Co₆GaLa₁₂ in Im3̄
functional: r2SCAN
mean spins by Hirshfeld partitioning (Co): 0.84 μB